Computed values

Si3H8* + Br* → SiH3SiH2SiH2* + HBr* step on Si-terminated Mo3Si(110) bearing a Br precoverage of 7.4 atoms per nm², surface cell area 1.35 nm² | harmonic transition-state theory on optB88-vdW//rev-vdW-DF2 (remark: the same calculation in rev-vdW-DF2 missed its lab check on clean surfaces' barriers; the barrier may be too high, as the path starts above the reactants' lowest state; the layer rearranges into a higher form than its reference, and a lower one may exist) | base-10 logarithm of the per-site reverse rate constant in s⁻¹ at 300 °C and unit coverages -5.3
ZnO, carbon dopant on an oxygen site (C(O)), M_tot = 1 μ_B at q = +3, M_tot = 0 μ_B at q = +2, metastable state at q = +3 | HSE (remark: one charge is never the lowest (negative U); such values missed their lab check) | full width at half maximum of the emission band at 0 K for electron capture at charge +3 0.35 eV
m-HfO2(010) with TiN(001) top and bottom electrodes, N atom (bonded to 1 N at 1.40 Å and 4 Ti at 1.99 to 2.15 Å; 2.4 Å from the defect's centre; 0.4 Å into the electrode from the electrode's outer plane) at interstitial F (2.3 Å into the electrode from the electrode's outer plane) in a stack | r²SCAN (remark: one small model of the interface; the stack has a lower, rebuilt form; includes a wider rearrangement of the stack; atoms move off their sites) | net atomic charge of N from Bader analysis of the ground state -1.07 e
the reaction SiHF3* → SiF3* + H* on Pt(111) | harmonic transition-state theory on RPBE//rev-vdW-DF2 (remark: the path may rise further; it probably has a faster way to split; only an estimate, as no saddle converged; the reactant is unbound in this method, so this means little) | decadic logarithm of the forward rate coefficient in s⁻¹ at 200 °C 5.0 | decadic logarithm of the forward rate coefficient in s⁻¹ at 300 °C 6.1 | decadic logarithm of the forward rate coefficient in s⁻¹ at 400 °C 6.9
wet etching of the Si-N bond in Si(NH2)2-NH of the ring cluster Si(NH2)2NH(SiH2NH)3 (silicon nitride model) by HF and H3O⁺, 3 more waters included explicitly, 1 mol dm⁻³ etchant with its components already associated, proceeds associatively | r2SCAN-D4/SMD//B3LYP-D4 (remark: this method missed its lab check) | Gibbs energy change ΔG for forming the prereaction complex from the separated reactants at 25 °C -31.8 kJ mol⁻¹ | free energy of the Si–O bond-forming transition state TS1 relative to the isolated reactants at 25 °C -14.6 kJ mol⁻¹ | free energy of intermediate 1 (adduct) at 25 °C with respect to the separated reactants -45.6 kJ mol⁻¹ | Gibbs free energy change from the isolated reactants to the second transition state (involving 2 H transfers) at 25 °C -41.0 kJ mol⁻¹ | ΔG(IM2) relative to isolated reactants (adduct, T = 25 °C) -75.9 kJ mol⁻¹ | ΔG‡ of TS3 (step with 3 H transfers) with respect to the separated reactants at 25 °C -55.0 kJ mol⁻¹
thallium-doped 4H-SiC (P6_3mc) containing 3.0×10²¹ cm⁻³ of substitutional Tl_Si (6.25% of that sublattice), periodic supercell, dopant charge state q = 0, h site next to 4 C, undoped r2SCAN cell parameters, site point group 3m, SOC not included | r²SCAN (remark: not checked against measurements; another form is close in energy, and other methods may prefer it; its carriers are neither clearly free nor bound; the valence band edge is ill-defined) | computed mean energy of the minority-spin in-gap impurity band above the valence band maximum 0.52 eV | computed lower edge of the minority-spin impurity band in the gap relative to the VBM -0.13 eV | computed energy from the top of the valence band to the top of the minority-spin impurity band within the bandgap 0.90 eV | electron filling of the in-gap impurity band (minority spin) 39 % | degree of localisation on Tl of the minority-spin impurity band in the gap 22 % | contribution from the neighbours of Tl to the impurity band in the band gap (minority spin) 54 %
hydrogenated amorphous silicon, with 10% H (modelled as H12Si108), reaction Si-H + HCl → Si-Cl + H2 of one molecule with one Si-H bond, at the bond with the lowest transition state found | PBE0-D3(BJ) on r2SCAN+rVV10 geometries (remark: barely checked against measurements; a learned potential made the glass; probably about 0.2 eV too low, to judge by coupled cluster on molecules; a higher saddle may lie on the way) | activation energy Ea from the lowest-energy pre-reaction state at the bond 1.03 eV
otherwise H-covered InN(0001), reaction OH* + H* → H2O(g) (recombinative desorption) at two neighbouring top atoms (In-OH and In-H), H on three top atoms in four, 1.30 nm² cell | HSE06-D3(BJ)//r2SCAN+rVV10 (remark: r2SCAN+rVV10 missed its lab check on barriers; a structure isn't fully relaxed; its electronic state is in doubt; the surface rearranged as it relaxed) | reverse barrier from the adsorbed products 0.88 eV
SiO2 on InGaZnO4 (both amorphous), added O atom (bonded to 3 In at 2.08 to 2.20 Å and 1 Zn at 2.09 Å; 3.6 Å into the amorphous InGaZnO4 from the interface) at interstitial O (charge -2; 3.6 Å into the amorphous InGaZnO4 from the interface) in a stack | r2SCAN ΔSCF on HSE06 geometries (remark: atoms' shifts narrowly missed their lab check; one small model of the interface; includes a wider rearrangement of the stack) | O 1s core-level shift with respect to the mean binding energy in the interior of a-InGaZnO4 without the defect -1.56 eV
B3-type AlN with cation-site occupancies of 12.5% Ga and 12.5% Lu, no applied stress, one SQS realization with cell contents Al36Ga6Lu6N48 | r²SCAN (remark: not checked against measurements) | total energy difference with respect to the wurtzite phase 48.9 meV per formula unit
corundum (Al2O3), molybdenum dopant on an aluminum site (Mo(Al)), charge 0, spin 3/2, about C3 symmetry, nucleus: Al with 6 O at 1.82 to 1.99 Å, 3.27 Å from the atom with the most spin, mean of 3 alike | DD-PBE0 on HSE06 geometries (remark: the isotropic part lacks core polarization) | isotropic ²⁷Al HFCC 4.98 MHz | ²⁷Al dipolar hyperfine coupling b (A∥ = a_iso + 2b) 0.67 MHz
bond scission CH3OH(a) → CH3O(a) + H(a) on Mo(321) with an ethylbenzene adlayer of 1.2 molecules/nm², 1.67 nm² cell, PhEt: ethylbenzene | rev-vdW-DF2 (remark: not checked against measurements) | energy of reaction with all species adsorbed separately -1.85 eV
α-cristobalite SiO2(101) with 4.9 single silanols per nm², etch step (*NH)Si(CH3)3 + HF(g) → *NH2 + SiF(CH3)3(g) (HF breaking the last Si-N back bond), 1.63 nm² cell | r2SCAN+rVV10 | highest occupied orbital energy of the initial slab on the absolute vacuum scale -6.78 eV | slab conduction band minimum (CBM) including surface states, relative to vacuum, before reaction -1.37 eV | highest occupied energy level of the slab relative to vacuum after the reaction step and removal of any gaseous product -7.46 eV | E_LUMO − E_vac of the slab (after the step, any gaseous product desorbed) -1.42 eV
Cu substituting for Al at the Σ7 (321)[-111] symmetric tilt grain boundary in CsCl-type NiAl, 1.09 solute atoms per nm² | GGA-PBEsol (remark: not checked against measurements) | segregation energy at the most favorable site relative to the corresponding bulk NiAl site, negative if segregating -0.36 eV
initially bare VN(100), after replacing 3.0 N per nm² by 3 Cl each, removal of one surface atom as V(g), 0.67 nm² cell | RPBE//r2SCAN+rVV10 (remark: not checked against measurements; a rebuilt layer, which a real surface needn't reach; an upper bound; its electronic state is in doubt) | energy of removal at the most favourable site found, using surface ligands where any are needed 5.39 eV
wurtzite GaN co-doped with Mg (16.7% of cation sites) and Si (16.7% of cation sites), biaxially strained (+2%) (0001) film, single Ga32Mg8Si8N48 SQS, coherent polarization reversal through the layered hexagonal phase | DFT-LDA (remark: not checked against measurements) | polarization reversal barrier 417.8 meV per formula unit | E_reversed − E_initial (dopants fixed in place) 3.0 meV per formula unit | ferroelectric polarization Ps along c, half of the total reversal 2P_s 128.6 μC cm⁻²